We ran PBEsol on the (10-10) Sc3PtGa5 surface (P-62m, hexagonal) (d_slab = 11.4 Å) and found that its γ_surf is 1.64 J m-2. We ran BEEF-vdW on the (11-20) MgHf2C surface (R3m, rhombohedral) (d_slab = 4.9 Å) (remark: doubtful: it includes the strain energy of another functional's geometry) and found that its γ_surf is 2.05 J m-2. When the (110) Ti2V2Mn surface (I4/mmm, tetragonal) (d_slab = 8.5 Å) is calculated with HISS, the D(E) averaged from about 0.2 eV below to about 0.2 eV above E_F is 0.819 states/eV per atom. When the Te_Sb defect in Y4As3Sb (Cmmm, orthorhombic) (1 in every 4 substituted) is calculated with mBEEF, the D(E) averaged from about 0.4 eV below to about 0.4 eV above E_F is 0.114 states/eV per atom. We ran r2SCAN on the (101) Nb5Cr4Fe surface (P4/mmm, tetragonal) (d_slab = 12.0 Å) and found that its magnetic moment is 0.58 μB per atom. We ran PBEsol on the neutral V_Te defect (6-fold site) in In2HgTe2 (P-1, triclinic) (supercell of 30 atoms) and found that its average displacement of first-nearest-neighbor atoms away from the defect site is -0.286 Å and its largest atomic shift in the host crystal is 1.622 Å. When the (110) In2SnS surface (I-42d, tetragonal) (d_slab = 4.4 Å) is calculated with MS0, the E_vac − E_VBM is 4.84 eV. We ran r2SCAN+SOC on a neutral H interstitial in CoPt4Ni3Si4 (Pm) (24-atom cell) and found that its D(E) averaged from about 0.4 eV below to about 0.4 eV above E_F is 0.247 states/eV per atom. We ran HSE06 on Si substituting for Al in Y3ZnAl2 (P4/mmm) (1 in 8) (remark: doubtful: it includes the strain energy of another functional's geometry) and found that its ΔE_sub is -0.03 eV. We ran HSE06 on the (100) Ba2ThAg2Se5 surface (C2/m, monoclinic) (d_slab = 6.3 Å) and found that its γ_surf is 0.51 J m-2. We ran MACE-MPA-0 (machine-learned potential) on Hf5Te8 (C2/m, monoclinic) and found that its formation energy per atom is -0.82 eV/atom. When Sr2Ag3Zn (Fmmm) is calculated with r2SCAN, the unit cell dimension a is 8.380 Å, the unit-cell parameter b is 9.325 Å and the c-axis lattice parameter is 16.19 Å. We ran PBEsol on a (110) film of BaZn (about 11 Å thick, with Zr for the outermost Ba) and found that its average nearest-neighbor distance is 2.992 Å, its separation of the outermost nuclei along the surface normal is 7.719 Å and its distance from a substituted site to the nearest host atom in the film is 2.700 Å. We ran r2SCAN on the neutral Ar_i defect in Sr2Rh4AgSn3 (P-4m2, tetragonal) (supercell of 30 atoms) and found that its largest atomic shift in the host crystal is 0.737 Å. When the (100) SrPt2GaAl surface (I-4m2, tetragonal) (d_slab = 8.4 Å) is calculated with WC, the D(E) averaged from about 0.2 eV below to about 0.2 eV above E_F is 0.453 states/eV per atom. We ran TM on GaAl2B2N5 (Imm2) (remark: doubtful: it includes the strain energy of another functional's geometry) and found that its formation energy per atom is -0.94 eV/atom.